First-principles data

In0.25Ga0.75As/GaAs(001) heterojunction with an interfacial S_As defect, areal density 0.78 × 10¹⁴ cm⁻² by r²SCAN => segregation energy (from the interior of GaAs) -0.17 eV, segregation energy (from the interior of In0.25Ga0.75As) 0.05 eV
cubic C(111) on SnSe(010) (Cmcm) by r2SCAN+rVV10 => shortest distance across 2.16 Å
ScB2 deposited on β-Ga2O3(100) by r2SCAN with HSE06 band edges (remark: this method failed its lab check) => electron barrier -0.05 eV, hole barrier 4.24 eV
RhSi deposited on Si(001), with As segregation by r2SCAN with HSE06 band edges (remark: this method failed its lab check) => electron barrier 0.48 eV, hole barrier 0.64 eV
cubic InAs(100)/tetragonal CdZnTe2(001) [zincblende (100)] stack, lattice match 4 by HSE06 (remark: not checked against measurements) => valence offset (film less substrate) -0.14 eV, conduction offset (film less substrate) -1.38 eV
AgNb–a-SiO2 interface by r2SCAN with HSE06 band edges (remark: a learned potential made the glass; doubtful) => hole barrier 5.441 eV
junction between Si0.8125Ge0.1875 and Si0.9375Ge0.03125Sn0.03125, strained to Si (001) by HSE06 + spin-orbit coupling => electron barrier from the first layer into the second -0.058 eV, hole barrier from the first layer into the second 0.026 eV, calculated first layer's gap 0.980 eV, calculated second layer's gap 0.948 eV
tetragonal CuAl2(101) on wurtzite-stannite Cu2CdSiS4(010) by r2SCAN+rVV10 => shortest distance across 2.35 Å, interface dipole 0.28 eV
Ba(110) on CaF2(110) (fluorite structure) by r2SCAN+rVV10 => spacing 2.33 Å
I-42d AgGaSe2(110) on I-42d CdSiAs2(110) by r2SCAN+rVV10 (remark: not checked against measurements) => valence offset (film less substrate) -0.30 eV, conduction offset (film less substrate) -0.59 eV
orthorhombic CaZrO3(010) on fcc Cu(100) by r2SCAN+rVV10 (remark: this method missed its lab check) => electronic permittivity of the film along the normal 4.23
Hf5Ga3 on 3C-SiC(110) by r2SCAN with HSE06 band edges (remark: this method failed its lab check) => electron barrier 0.42 eV, hole barrier 1.80 eV
P-421c Pd4S(100) on I4mm BaSrTi2O6(100) [perovskite (110)] by r2SCAN+rVV10 => shortest distance across 2.17 Å, interface dipole 1.08 eV
ErBi deposited on AlN(0001) by r2SCAN with HSE06 band edges (remark: this method failed its lab check; 4f levels left out) => electron barrier 2.21 eV, hole barrier 3.40 eV
cubic YSe(100)/chalcopyrite-type CuPN2(101) interface by r2SCAN+rVV10 with HSE06 band edges (remark: this method failed a lab check: a barrier's change between two metals on one substrate) => electron barrier 1.57 eV, hole barrier 1.71 eV
tetragonal CuInS2(101) on tetragonal ZnSiAs2(101), lattice match 2 by r2SCAN+rVV10 => work of separation 0.86 J/m², shortest distance across 2.32 Å, interface dipole 0.27 eV
R-3m RbYS2(10-14) on P63mc BeO(10-10) by r2SCAN+rVV10 => work of separation 1.05 J/m², shortest distance across 2.28 Å, interface dipole -0.83 eV
orthorhombic TiGe2(111) on cubic NiAl(110) by r2SCAN+rVV10 => work of separation 2.17 J/m², shortest distance across 2.26 Å, contact potential -0.50 eV
Bi3Ag–a-HfO2 interface by r²SCAN (remark: a learned potential made the glass; this method failed a lab check: effective work function on HfO₂) => effective work function 4.362 eV
Cr3Mn–a-SiO2 interface by r2SCAN with HSE06 band edges (remark: a learned potential made the glass; doubtful) => hole barrier 5.30 eV
chlorine on an interstitial interface site of a MoSi2(110) film on Si(001), areal density 1.12 × 10¹⁴ cm⁻² by r²SCAN (remark: another sort of site lies lower; an idealized interface; this method failed its lab check) => segregation energy (from the interior of Si) -2.37 eV, segregation energy (from the interior of MoSi2) -7.89 eV, partition energy (inside MoSi2 less inside Si) 5.53 eV, shift of the electron barrier (doped less clean) 0.05 eV
C49-TiSi2 deposited on Si(111) by r²SCAN => interface energy 1.38 J/m²
trigonal SiO2(01-11) on α-Ta(100) by r2SCAN+rVV10 (remark: this method missed its lab check) => static permittivity of the film's bulk crystal along the normal 4.59, electronic permittivity of the film's bulk crystal along the normal 2.44
Zn0.5Cd0.375Mg0.125S/Zn0.0625Mg0.9375S on GaAs(001) by HSE06 + spin-orbit coupling => electron barrier from the first layer into the second 0.749 eV, hole barrier from the first layer into the second 0.834 eV, calculated first layer's gap 2.800 eV, calculated second layer's gap 4.382 eV